According to a mean-field microkinetic model on RPBE//rev-vdW-DF2 (worse than guessing on published processes), thermal ALD of TiSi2 on Si-terminated C49-TiSi2(021) (axes a < c < b) from TiBr4, then SiCl4, then H2 (doses: 10 Pa for 2 s then 100 Pa for 10 s then 100 Pa for 10 s, with 5 s purges) (remark: this model missed its lab check; no growth of TiSi2; that may be false, as this functional puts deposition too far uphill) has a net Si loading per cycle at T = 400 °C of 0.00 atoms/nm² and a net Ti loading per cycle at T = 400 °C of 0.00 atoms/nm².